{"formula": "barium indium oxide (Ba3InO)", "sg": "Pm-3m, No. 221", "case": "biaxially strained by +3% in the (001) plane, cell otherwise fixed", "xc": "DFT (r2SCAN)", "remark": "doubtful", "E_strain [meV atom⁻¹]": 13.24}
{"formula": "CdAg2SiSe3Te", "sg": "Cm, No. 8", "case": "biaxial ε_∥ = -3%, (100) plane", "xc": "PET-OMAD-S (machine-learned potential)", "E_strain [meV atom⁻¹]": 8.986, "mean in-plane stress (negative in compression) [GPa]": -1.762}
{"formula": "GeBi4Te7", "sg": "P-3m1, No. 164", "case": "[1-100], [0001] shear strain component = +4.5%", "xc": "optB88-vdW", "E_strain [meV atom⁻¹]": 6.024, "τ_shear [GPa]": 1.243}
{"formula": "magnesium lanthanum mercury phosphide (Mg2LaHgP3)", "sg": "P6_3/mmc, No. 194", "case": "+2.4% [11-20] uniaxial strain", "xc": "CHGNet 0.3.0 (machine-learned potential)", "E_strain [meV atom⁻¹]": 1.932, "applied uniaxial stress (σ > 0 for tension) [GPa]": 1.017}
{"formula": "marcasite FeS2", "sg": "Pnnm, No. 58", "case": "biaxial ε_∥ = -0.75%, (001) plane", "xc": "DFT-PBEsol", "E_strain [meV atom⁻¹]": 1.907, "mean in-plane stress (negative in compression) [GPa]": -2.977}
{"formula": "ordered Ga0.25Al0.75N", "sg": "P-4m2, No. 115", "case": "biaxially strained by -3.6% in the (001) plane, cell otherwise fixed", "xc": "DFT-PBEsol", "E_strain [meV atom⁻¹]": 41.31, "mean in-plane stress (negative in compression) [GPa]": -18.37}
{"formula": "cesium rubidium bismuth fluoride (CsRb2BiF6)", "sg": "R3, No. 146", "case": "biaxial ε_∥ = -0.5%, (0001) plane", "xc": "DFT-PBEsol", "E_strain [meV atom⁻¹]": 0.157, "mean in-plane stress (negative in compression) [GPa]": -0.214}
{"formula": "tungsten oxide (WO3)", "sg": "P-42_1m, No. 113", "case": "biaxial ε_∥ = +1.5%, (001) plane", "xc": "WC", "E_strain [meV atom⁻¹]": 3.471, "mean in-plane stress (negative in compression) [GPa]": 2.334}
{"formula": "33R-SiC", "sg": "R3m", "case": "+3% biaxial strain in the (0001) plane", "xc": "PET-OMat-S (machine-learned potential)", "E_strain [meV atom⁻¹]": 31.06, "mean in-plane stress (negative in compression) [GPa]": 14.83}
{"formula": "Cs2SeF2Cl4", "sg": "I4/mmm", "case": "+1.5% uniaxial strain along [110]", "xc": "r²SCAN+SOC", "E_strain [meV atom⁻¹]": 0.265, "applied uniaxial stress (σ > 0 for tension) [GPa]": 0.196}
{"formula": "BiLiOSe", "sg": "P4/nmm, No. 129", "case": "biaxially strained by -2.25% in the (001) plane, cell otherwise fixed", "xc": "r²SCAN+D3(BJ)", "E_strain [meV atom⁻¹]": 11.78, "mean in-plane stress (negative in compression) [GPa]": -5.053}
{"formula": "OsRbCsO2F4", "sg": "Cm, No. 8", "case": "biaxial ε_∥ = -3%, (001) plane", "xc": "DFT-PBEsol", "E_strain [meV atom⁻¹]": 5.182, "mean in-plane stress (negative in compression) [GPa]": -1.588}